DFT results

With r²SCAN, we obtain for BaO₆PbScTa (022̄1) in No. 160 (remark: perhaps lowered by a distortion) a surface formation energy of 1.25 J/m^2.

Calculations on BiNa₇S₂ (100) in No. 109 with r²SCAN+rVV10 yield a surface formation energy of 0.54 J/m^2.

With r²SCAN, we obtain for C₄Ti₃W (101̄1) in No. 194 a surface formation energy of 2.96 J/m^2.

Calculations on the (110) surface of MoZn12 in Im-3 with r²SCAN yield a surface formation energy of 0.81 J/m^2.

Calculations on the (100) surface of MnCr2O4 in Fd-3m with r²SCAN+U (remark: may be polar) yield a surface formation energy of 1.99 J/m^2.

With r²SCAN, we obtain for Ni₂PtTi (112) in No. 63 (treated as non-magnetic) a surface formation energy of 2.41 J/m^2.

Calculations on Bi₄Cs₁₁O₁₂Tl (112̄0) in No. 146 with r²SCAN (remark: may be polar) yield a surface formation energy of 0.33 J/m^2.

With r²SCAN, we obtain for Ga₂GeO₅ (101̄) in No. 15 a surface formation energy of 1.19 J/m^2.

Calculations on the (100) surface of BaLa3Al4O12 in Im-3m with r²SCAN yield a surface formation energy of 1.38 J/m^2.

With r²SCAN+rVV10, we obtain for CdHg₃K₄Rb₄Te₄ (101) in No. 99 a surface formation energy of 0.31 J/m^2.

Calculations on Ge₆Pt₁₁ (111) in No. 38 with GGA-PBEsol yield a surface formation energy of 1.33 J/m^2.

Calculations on palmierite-type O₈Sr₃V₂ (011̄5) with r²SCAN yield a surface formation energy of 0.75 J/m^2.

Calculations on BiO₂ (110) in No. 15 with r²SCAN (remark: may be polar) yield a surface formation energy of 1.06 J/m^2.

With r²SCAN+rVV10, we obtain for the (100) surface of NbOBr3 in P-421m a surface formation energy of 0.15 J/m^2.

Calculations on BaGe₂LaPd₄Si₂ (112) in No. 123 with r²SCAN yield a surface formation energy of 0.97 J/m^2.

With r²SCAN, we obtain for the (100) surface of Mg3Pt in Pm-3m (remark: perhaps lowered by a distortion) a surface formation energy of 0.98 J/m^2.